Compound, Space group, Method, Index of refraction, Δn
BaGeTe₂, #166, "r²SCAN, of the electrons alone, at long wavelengths", 3.324, 0.458
Ba2SmTaO6, R-3, "r²SCAN, of the electrons alone, at long wavelengths", 2.076, 0.018